{"formula": "vacuum-separated ZrO2 (011) slab containing 4 cation planes and constructed from the non-centrosymmetric orthorhombic structure (space group Pca2_1)", "case": "polarization along c, 1 OH⁻ adsorbed on the positive surface and 1 H⁺ on the negative surface per 38 Å² cell", "xc": "r2SCAN on r2SCAN+rVV10 geometries", "remark": "not checked against measurements; sensitive to the arrangement of H", "vacuum level at the polarization's positive face minus that at its negative face [eV]": 1.05}
{"formula": "vacuum-separated Hf0.5Zr0.5O2 (100) slab containing 6 cation planes and constructed from the non-centrosymmetric orthorhombic structure (space group Pca2_1)", "case": "Ps along c, interleaved Hf and Zr atomic layers, double-sided H2O adsorption, 4 per side per 26 Å² cell", "xc": "r2SCAN on r2SCAN+rVV10 geometries", "remark": "not checked against measurements; some molecules are loosely bound and turn easily; sensitive to the arrangement of H", "vacuum level at the polarization's positive face minus that at its negative face [eV]": -0.27}
{"formula": "vacuum-separated HfO2 (101) slab containing 8 cation planes and constructed from the non-centrosymmetric orthorhombic structure (space group Pca2_1)", "case": "polar direction c, strained -3% along both in-plane directions, compensating ions added per 34 Å² cell: 1 OH⁻ on the positive side, 1 H⁺ on the negative side", "xc": "HSE06 on r2SCAN+rVV10 geometries", "remark": "not checked against measurements; sensitive to the arrangement of H", "vacuum level at the polarization's positive face minus that at its negative face [eV]": 0.16}